DFT results

aqueous [Al(C5H7O2)(OH)(H2O)3]⁺ (octahedral, singlet, ligand bound by 2 carbonyl O; ligand, in any protonation state: acetylacetonate) was studied in B3LYP-D4/C-PCM with no outer waters, where its shortest bond length from Al to the ligand's carbonyl O equals 1.866 Å, its longest bond length from Al to the ligand's carbonyl O equals 1.876 Å, its bond length from Al to hydroxide equals 1.777 Å, its shortest bond length from Al to water equals 1.976 Å and its longest bond length from Al to water equals 1.995 Å.